Simulation summary

r²SCAN predicts that SrLaS₂F in P4/nmm has an E_form of -2.94 eV per atom. r2SCAN+rVV10 gives Rb₄ZnBi₂ in R3̄m an E_form of -0.46 eV per atom. r²SCAN gives Sr₄CuRh₂O₉ in C2 an E_form of -2.06 eV per atom. r²SCAN gives MnRhPtGa in Pmmm an E_form of -0.69 eV per atom. r²SCAN predicts that Li₃PmBi₂S₆ in C2/m has an E_form of -1.25 eV per atom. r²SCAN predicts that K2In2SnO6 in C2/m has an E_form of -1.86 eV per atom. r²SCAN predicts that Mg2Cu3P in P63/mmc has an E_form of -0.26 eV per atom. r²SCAN gives Mg₃HfAu₄ in P4/mmm an E_form of -0.58 eV per atom. r2SCAN+rVV10 gives Tl₂TcBr₆ in Fm3̄m an E_form of -0.81 eV per atom. r²SCAN predicts that V3Al2N in P4132 has an E_form of -0.71 eV per atom. r2SCAN+rVV10 gives C₁₆H₁₁CdIN₂O in P1̄ an E_form of -0.07 eV per atom. r²SCAN gives Rb₃TcF₈ in P6₃mc an E_form of -2.75 eV per atom. r2SCAN+rVV10 gives C₁₃H₁₅NO₂ in P1̄ an E_form of -0.11 eV per atom. r²SCAN predicts that full-Heusler Ru₂CrAl in Fm3̄m has an E_form of -0.37 eV per atom. r²SCAN gives CdMnGa₄S₈ in P4̄ an E_form of -0.88 eV per atom. r²SCAN gives Pd2Pt5Sb in Pbam an E_form of -0.15 eV per atom. r2SCAN+rVV10 predicts that Ba₁₁P₁₀ in Immm has an E_form of -1.25 eV per atom. r2SCAN+U+rVV10 gives RbSn₂VBr₈ in P1̄ an E_form of -1.10 eV per atom. r2SCAN+rVV10 gives Na2CaMgBi2 in Pmc21 an E_form of -0.70 eV per atom. r²SCAN gives Hf₃Se₄ in C2/m an E_form of -1.35 eV per atom. r2SCAN+rVV10 gives La3IrBr3 in I4132 an E_form of -1.70 eV per atom. r2SCAN+rVV10 gives Na₂CeNpSe₄ in P2/m an E_form of -1.84 eV per atom. r2SCAN+rVV10 gives Li₂SrCaCl₆ in R3 an E_form of -2.53 eV per atom. r²SCAN predicts that Nb₃V₄Sn₂ in P3̄m1 has an E_form of -0.14 eV per atom.